formula; space group; system; functional; result
VZn3Ga3; R-3m; Ni substituting for Zn, 1 in 12; SevenNet-0 (machine-learned potential); ΔE_sub -0.36 eV
Co₃Cu₂NiAl₆; Pm; -; EAM (force field); maximum phonon frequency at Γ (simulation cell) 325.5 cm⁻¹